Within DFT-r2SCAN, Rb3Ga2F9 in No. 194 is found to have a formation energy relative to the convex hull of 28 meV per atom, a cohesive energy E_c of 4.14 eV per atom and a calculated density of 3.96 g/cc.
Sc2GeO5 in No. 15 was studied in DFT-r2SCAN, where its mean atoms-in-molecules (AIM) basin volume for Sc equals 8.9 Å3, its mean atoms-in-molecules (AIM) basin volume for Ge equals 7.5 Å3 and its mean atoms-in-molecules (AIM) basin volume for O equals 14.9 Å3.
KNd(CO3)2 in No. 31 was studied in DFT-HSE06 (remark: 4f levels left out), where its calculated energy band gap equals 6.28 eV.
Within r2SCAN+U, MnAsO4 in No. 65 is found to have a shortest As–O bond length of 1.84 angstrom and a shortest Mn–O bond length of 1.89 angstrom.